Simulation summary

formula	space group	system	method	result
Y3Bi2S	P-3m1	substitutional iron impurity at the bismuth site, 1 in 8	r²SCAN+SOC	density of states within about 0.4 eV of the Fermi level 0.412 states/eV per atom
Ti2CrRh2CoAl2	P-4m2	substitutional ruthenium impurity at the rhodium site (site 1 of 2), 1 in 8	r2SCAN	density of states within about 0.4 eV of the Fermi level 0.531 states/eV per atom; net spin moment of the cell 15.35 μB; largest spin moment on one atom 2.671 μB